{"formula": "Zn2CaSi2", "sg": "P6_3/mmc, hexagonal", "xc": "HSE06", "remark": "doubtful", "density of states within about 0.2 eV of the Fermi energy [states/eV per atom]": 0.364}
{"formula": "SnHf2Sb3", "sg": "P-4m2, tetragonal", "case": "under biaxial strain of +1.5% in the (100) plane", "xc": "r2SCAN", "density of states within about 0.2 eV of the Fermi energy [states/eV per atom]": 0.346, "energy relative to the unstrained structure [meV atom⁻¹]": 5.632, "mean in-plane normal stress in the tension-positive convention [GPa]": 2.450}
{"formula": "ZnSc2La", "sg": "P4mm, tetragonal", "xc": "rev-vdW-DF2", "density of states within about 0.2 eV of the Fermi energy [states/eV per atom]": 1.376, "Fermi velocity averaged over the Fermi surface [10⁵ m/s]": 2.093}
{"formula": "Hf4AsN2S", "sg": "P-6m2", "xc": "HISS", "density of states within about 0.2 eV of the Fermi energy [states/eV per atom]": 0.314}
{"formula": "Al4Se3O2", "sg": "C2/m, monoclinic", "xc": "AM05", "density of states within about 0.2 eV of the Fermi energy [states/eV per atom]": 0.206}
{"formula": "RhIr2Mg3Si3", "sg": "P-62m, hexagonal", "xc": "r2SCAN", "density of states within about 0.2 eV of the Fermi energy [states/eV per atom]": 0.422}
{"formula": "B2 VRu", "sg": "Pm-3m", "case": "-3% biaxial strain in the (111) plane, other dimensions held", "xc": "HSE06", "density of states within about 0.2 eV of the Fermi energy [states/eV per atom]": 1.092, "Fermi velocity averaged over the Fermi surface [10⁵ m/s]": 4.295, "energy relative to the unstrained structure [meV atom⁻¹]": 50.56, "mean in-plane normal stress in the tension-positive convention [GPa]": -22.79}
{"formula": "W2VCN2", "sg": "C2, monoclinic", "xc": "r²SCAN+D3(BJ)-ATM", "density of states within about 0.2 eV of the Fermi energy [states/eV per atom]": 0.343}